First-principles data

Pb3 S4 Sr1 (space group Cmmm, No. 65)
functional: r2SCAN with spin-orbit coupling
band gap by r2SCAN with spin-orbit coupling: 0.33 eV